- (10-11) Pd3S2 surface in R32, no. 155, film 17.5 angstroms in thickness: TM (remark: doubtful: it includes the strain energy of another functional's geometry) surface formation energy 0.72 J/m^2
- (001) Ti5Co6Zn surface in Immm, no. 71, film 6.2 angstroms in thickness: DFT-r2SCAN (remark: doubtful) surface formation energy 2.61 J/m^2
- Mg4Pt2GaSi in P-6m2, (11-20) surface, 10.8 Å film: DFT-r2SCAN surface formation energy 1.21 J/m^2
- (100) VPd5Au2 surface in I4/mmm, no. 139, film 3.9 angstroms in thickness: DFT-PBEsol surface formation energy 1.72 J/m^2
- Ca3Ag2Zn in P4/mmm, (101) surface, 3.4 Å film: PET-MAD-S 1.6 (machine-learned potential) surface formation energy 0.86 J/m^2
- CdZnSSe in Pmn21, (110) surface, 14.0 Å film: DFT-PBEsol surface formation energy 0.37 J/m^2
- LaAuS2 in R-3m, (10-10) surface, 7.7 Å film: PET-OMAD-S (machine-learned potential) surface formation energy 0.41 J/m^2
- (100) SrZnGa surface in Imm2, no. 44, film 9.2 angstroms in thickness: r2SCAN+SOC (remark: doubtful: it includes the strain energy of another functional's geometry) surface formation energy 0.92 J/m^2
- (100) Mg2HfO4 surface in C2/m, no. 12, film 21.1 angstroms in thickness: DFT-PBEsol surface formation energy 0.76 J/m^2
- (11-20) Ga3B2NP4 surface in R3m, no. 160, film 5.2 angstroms in thickness: WC (remark: doubtful: it includes the strain energy of another functional's geometry) surface formation energy 1.01 J/m^2
- (100) Hf6MoAl surface in I4/mmm, no. 139, film 4.5 angstroms in thickness: MACE-MPA-0 (machine-learned potential) surface formation energy 1.56 J/m^2
- Sc2Ag2SnS6 in C2/m, (010) surface, 11.2 Å film: r2SCAN+rVV10 surface formation energy 1.04 J/m^2
- (110) PdAgZnIn surface in F-43m, no. 216, film 9.0 angstroms in thickness: WC (remark: doubtful: it includes the strain energy of another functional's geometry) surface formation energy 0.93 J/m^2
- (11-20) CsTlZn2Sb2 surface in P-3m1, no. 164, film 4.5 angstroms in thickness: DFT-HSE06 surface formation energy 0.32 J/m^2
- MgLaAgSi2 in I-4m2, (100) surface, 6.4 Å film: PET-OMAD-S (machine-learned potential) surface formation energy 1.17 J/m^2
- LaRuSn in C2/m, (001) surface, 19.9 Å film: PET-OMAD-S (machine-learned potential) surface formation energy 0.73 J/m^2